Calculated properties

Calculations on Hf$_{3}$Nb$_{4}$N$_{7}$ in C2/m, no. 12 with r2SCAN+SOC yield a volume of 11 Å3/atom.